{"compound": "Nb6GeSb", "space_group": "Pm-3", "system": "(211) surface", "method": "DFT-r2SCAN", "WF [eV]": 3.8}
{"compound": "Ti-Au-Cd compound TiAu₂Cd", "space_group": "Fm3̄m", "system": "(3 3 1)-oriented surface", "method": "DFT-PBEsol", "WF [eV]": 4.5}
{"compound": "praseodymium palladium silicide (PrPd₂Si₂)", "space_group": "I4/mmm", "system": "(1 1 6)-oriented surface", "method": "DFT-r2SCAN", "WF [eV]": 3.8}
{"compound": "Nb-Sn-Bi compound Nb₆SnBi", "space_group": "Pm3̄", "system": "(2 2 1)-oriented surface", "method": "DFT-PBEsol", "WF [eV]": 3.9}
{"compound": "uranium technetium carbide (UTc₃C)", "space_group": "Pm3̄m", "system": "(3 1 0)-oriented surface", "method": "DFT-PBEsol", "WF [eV]": 4.1}